compound; symmetry; case; method; remark; result; measured
LiPd2Tl; I4/mmm; Cd substituting for Tl, 1 in 8; PBE; -; "a 4.191 angstrom; cell length c 7.537 angstrom; avg. dopant–NN distance (12 neighbors) 2.847 angstrom; relative change in volume per atom -0.510 %"; -
alpha-Bi2SeO5; -; neutral Bi-site vacancy (V_Bi) (site 2 of 3), 32-atom simulation cell; B3LYP; -; "computed gap between the highest occupied and lowest unoccupied levels 2.172 eV; total spin magnetic moment of the cell 1 μ_B; largest atomic spin magnetic moment 0.669 μ_B"; -
TaNbCN; P3m1; -; LDA; -; N(E) within ~0.4 eV of E_F 0.380 states/eV per atom; -
dhcp Al; P63/mmc; (0001) surface, 16.2 Å film; PBE+D3; -; N(E) within ~0.2 eV of E_F 0.467 states/eV per atom; -
InBAsBi (11-20); R3m; slab thickness = 4.1 Å; PBE; -; surface formation energy 0.3 J/m2; -
TiVCo2Si2; P21/m; -; PBE; -; volume per atom 13 Å^3/atom; -
hexagonal ZnSe (10-10); -; slab thickness = 10.3 Å; PBEsol; -; CBM depth below vacuum 4.0 eV; ZnSe (F-43m): electron affinity 4.09 eV (300 K)
ScCu3In2O6; C2/m; neutral H interstitial, 36-atom cell; PBE0; doubtful; computed largest energy gap near the Fermi level 2.340 eV; -